Calculated properties

Within DFT-r2SCAN, the (0 1 0) surface plane of monoclinic Si<sub>3</sub>B<sub>10</sub>C [Cm] is found to have an IP of 5.28 eV.
Within DFT-r2SCAN, the (105) surface of Sr2FeTi2N5 [Immm] is found to have an IP of 3.78 eV.
Within DFT-r2SCAN, the (0 1 1) surface plane of orthorhombic LiMnP [Pnma] is found to have an IP of 3.55 eV.
The (10-10) surface plane of rhombohedral CaSiO<sub>3</sub> [R-3] was studied in DFT-r2SCAN, where its IP equals 5.77 eV.
The (010) surface of Cs2MnTe2 [Ibam] was studied in r²SCAN+rVV10, where its IP equals 3.39 eV.
The (0001) surface plane of hexagonal NaRaP [P6<sub>3</sub>/mmc] was studied in DFT-r2SCAN, where its IP equals 1.91 eV.
The (321) surface of CsAg [Pm-3m] was studied in DFT-r2SCAN, where its IP equals 2.01 eV.
Within DFT-r2SCAN, the (10-14) surface plane of rhombohedral ScAl(BO<sub>3</sub>)<sub>2</sub> [R-3] is found to have an IP of 7.34 eV.
The (111) surface of cubic ZrO2 [Fm-3m] was studied in DFT-r2SCAN, where its IP equals 7.17 eV.
The (1 1 0) surface plane of orthorhombic LiCd<sub>2</sub>InTe<sub>4</sub> [Pmn2<sub>1</sub>] was studied in DFT-r2SCAN, where its IP equals 5.70 eV.
The (1 0 1) surface plane of tetragonal Ca<sub>2</sub>SiO<sub>4</sub> [P-42m] was studied in DFT-r2SCAN, where its IP equals 5.66 eV.
The (0 0 1) surface plane of tetragonal Mn<sub>2</sub>SiO<sub>5</sub> [I4<sub>1</sub>/a] was studied in DFT-r2SCAN, where its IP equals 7.09 eV.
The (1 1 0) surface plane of chalcopyrite CuGaSe<sub>2</sub> was studied in r²SCAN+rVV10, where its IP equals 5.30 eV.
Within r²SCAN+rVV10, the (0 1 1) surface plane of pentahydrite (MgSO<sub>4</sub>·5H<sub>2</sub>O) is found to have an IP of 7.07 eV.
Within DFT-r2SCAN, the (10-10) surface plane of hexagonal YAgO<sub>2</sub> [P6<sub>3</sub>/mmc] is found to have an IP of 5.30 eV.
Within r²SCAN+rVV10, the (11-20) surface plane of rhombohedral ZnInAsTe [R3m] is found to have an IP of 5.26 eV.